In experiments on Hf3N4 (cubic (c-Hf3N4), I-43d), the bulk modulus is 227 GPa.
Task: estimate the DFT (r2SCAN) result for Hf3N4 in I-43d.
Answer: bulk modulus B_0 149 GPa

Q: What does MACE-MPA-0+D3(BJ) (machine-learned potential) give for ordered In0.5Ga0.5Te0.25S0.75 in R3m, rhombohedral (remark: doubtful: the cell is unstable against strain in DFT)?
A: The bulk modulus B_0 is 29 GPa.

Q: What does PBE+D3(BJ) give for Be2I3Br in Cm?
A: The bulk modulus B_0 is 9 GPa.

Task: estimate the PET-MAD-S 1.6 (machine-learned potential) result for Hg2Zn2S3Se in P3m1.
Answer: bulk modulus B_0 60 GPa

Task: estimate the DFT (PBE) result for CoIrSi2 in P2_1, monoclinic.
Answer: bulk modulus B_0 237 GPa

Q: What does Stillinger-Weber (force field) give for ordered CdS0.4Se0.4Te0.2 in Imm2, orthorhombic?
A: The bulk modulus B_0 is 54 GPa.

Q: What does bond-order (force field) give for ordered Zn0.125Cd0.875Te in P3m1, trigonal?
A: The bulk modulus B_0 is 38 GPa.

Task: estimate the PET-OMat-S+D3(BJ) (machine-learned potential) result for SnZrS4 in P2/m, monoclinic.
Answer: bulk modulus B_0 40 GPa

Q: What does PET-OMAD-S+D3(BJ) (machine-learned potential) give for ordered BeBr0.5Cl1.5 in Cm, monoclinic?
A: The bulk modulus B_0 is 13 GPa.

Task: estimate the MACE-MPA-0+D3(BJ) (machine-learned potential) result for TeSe3O12 in P-1.
Answer: bulk modulus B_0 103 GPa

Q: What does vdW-DF give for PtSnS4 in C2/m, monoclinic?
A: The bulk modulus B_0 is 32 GPa.

Task: estimate the PET-OMat-S (machine-learned potential) result for ordered Sn0.2Ge0.8Se0.4Te0.6 in Cm, monoclinic.
Answer: bulk modulus B_0 30 GPa

Q: What does Stillinger-Weber (force field) give for Cd6Te5Se in Cm, monoclinic?
A: The bulk modulus B_0 is 44 GPa.

Task: estimate the PET-OMat-S (machine-learned potential) result for AlAgRhRu in F-43m, cubic.
Answer: bulk modulus B_0 175 GPa

When Ba (Im-3m) is measured, the bulk modulus is 9.81 GPa.
Q: What does DFT (PBE) give for Ba in Im-3m?
A: The bulk modulus B_0 is 19 GPa.

Task: estimate the DFT (PBEsol) result for SnZrBa2O6 in P4/mmm, tetragonal.
Answer: bulk modulus B_0 159 GPa

Q: What does DFT (PBEsol) give for Al2Ga2PAs2Sb in P2?
A: The bulk modulus B_0 is 68 GPa.

Experimentally, LaNbO4 (C2/c) has a bulk modulus of 111 GPa.
Q: What does DFT (PBEsol) give for fergusonite LaNbO4 in C2/c?
A: The bulk modulus B_0 is 127 GPa.

Q: What does DFT (r2SCAN) give for ordered Al0.25Ga0.75Sb0.25As0.75 in R3m, rhombohedral?
A: The bulk modulus B_0 is 67 GPa.

Q: What does DFT (PBE) give for Fe3Co2Ni in P4/mmm?
A: The bulk modulus B_0 is 183 GPa.

Task: estimate the DFT (PBEsol) result for Al5Ag2Ni in Pmm2, orthorhombic.
Answer: bulk modulus B_0 106 GPa

Task: estimate the MACE-MPA-0 (machine-learned potential) result for Sn2Mn6YSi2Ge2 in P6/mmm, hexagonal.
Answer: bulk modulus B_0 116 GPa

Task: estimate the DFT (PBE) result for ordered SnSe1.5S0.5 in R-3m, rhombohedral.
Answer: bulk modulus B_0 32 GPa

Q: What does PET-OMat-S (machine-learned potential) give for ordered Al0.5In0.5P0.25As0.5Sb0.25 in Cmmm, orthorhombic?
A: The bulk modulus B_0 is 65 GPa.

Q: What does DFT (PBE) give for Cr2WNbN2 in P4/nmm, tetragonal?
A: The bulk modulus B_0 is 300 GPa.

Q: What does SevenNet-0 (machine-learned potential) give for In2FeO4 in Fd-3m, cubic?
A: The bulk modulus B_0 is 127 GPa.

Task: estimate the MACE-MPA-0+D3(BJ) (machine-learned potential) result for Bi2SeSCl2 in Pmc2_1, orthorhombic (remark: doubtful: it relaxed to a cell whose proportions differ from the given one's by over 8%).
Answer: bulk modulus B_0 26 GPa

Task: estimate the PET-OMat-S (machine-learned potential) result for ordered RuGe0.5Si0.5 in P2_1, monoclinic.
Answer: bulk modulus B_0 179 GPa

Task: estimate the PET-OMat-S (machine-learned potential) result for ordered InSb0.5As0.5 in P-4m2, tetragonal.
Answer: bulk modulus B_0 44 GPa

Task: estimate the rVV10 result for ordered WSe0.25Te1.75 in Pm, monoclinic.
Answer: bulk modulus B_0 41 GPa

Q: What does EAM (force field) give for NiPtFe2 in Pmmm, orthorhombic?
A: The bulk modulus B_0 is 167 GPa.

Q: What does PET-OMat-S (machine-learned potential) give for Ag6Au in R-3, rhombohedral?
A: The bulk modulus B_0 is 93 GPa.